Crystal, Space group, System, Method, Remark, Defect formation energy [eV]
Ni6TlAlN2, P4/mmm, "neutral vacancy on the Al sublattice (VAl), 40 atoms per supercell, pure elements as reference", DFT (PBEsol), -, 2.02
Hf4AlN3, P6_3/mmc, "neutral vacancy on the Al sublattice (VAl), 48 atoms per supercell, pure elements as reference", DFT (PBE), -, 3.30
In3GaN4, R3m, "neutral vacancy on the N sublattice (VN) (site 1 of 4), 32 atoms per supercell, pure elements as reference", PBEsol+D3, doubtful: it includes the strain energy of another functional's geometry, 1.76
Mo6IrPt, Pm-3, "neutral Mo-on-Ir antisite, 32-atom cell, from the pure elements", DFT (r2SCAN), doubtful: it includes the strain energy of another functional's geometry, 0.68
hexagonal Na3Bi, P6_3/mmc, "neutral vacancy on the Bi sublattice (VBi), 24-atom cell, Bi-rich growth conditions", DFT (PBEsol), -, 1.46
InAlO3, P63/mmc, "neutral O vacancy (3-fold site), 30-atom cell, from the pure elements", DFT (PBEsol), -, 6.29
Cd2SSe, P3m1, "neutral antisite Se on the S sublattice (SeS) (site 1 of 2), 32 atoms per supercell, pure elements as reference", DFT (PBEsol), -, 0.13
spinel Ge3N4, -, "neutral vacancy on the Ge sublattice (VGe) (4-fold site), 28-atom cell, N-rich growth conditions", SCAN, doubtful: it includes the strain energy of another functional's geometry, 8.22
InSb-IV, Cmcm, "neutral vacancy on the In sublattice (VIn) (site 2 of 2), 24-atom cell, In-rich growth conditions", DFT (PBEsol), -, 0.69
Al2PAs, R3m, "neutral P vacancy, under -1% of biaxial strain in the (0001) plane ({111} on the underlying cubic axes), 28-atom cell, from the pure elements", MACE-MPA-0 (machine-learned potential), -, 3.57
NbSi3C4, P3m1, "neutral vacancy on the Si sublattice (VSi) (site 1 of 3), 32 atoms per supercell, pure elements as reference", rSCAN, doubtful: it includes the strain energy of another functional's geometry, 6.77
Ag3As, P63cm, "neutral Ag vacancy (site 3 of 4), 24-atom cell, Ag-rich", DFT (r2SCAN), doubtful: it includes the strain energy of another functional's geometry, -0.19
WGeSi, Cmmm, "neutral vacancy on the Ge sublattice (VGe), 36 atoms per supercell, pure elements as reference", MACE-MPA-0 (machine-learned potential), -, 0.98
Ti2CN, R-3m, "neutral vacancy on the Ti sublattice (VTi) (next to 3 C and 3 N), 32 atoms per supercell, pure elements as reference", DFT (PBEsol), -, 6.33
Mo2Ta2S7Se, P3m1, "neutral vacancy on the Mo sublattice (VMo) (site 1 of 2), 36 atoms per supercell, pure elements as reference", rev-vdW-DF2, doubtful: it includes the strain energy of another functional's geometry, 6.09
MgCu2-type ZrZn2, -, "neutral interstitial B atom (B_{i}), 24-atom cell, Zr-rich growth conditions", DFT (LDA), doubtful: it includes the strain energy of another functional's geometry, 0.92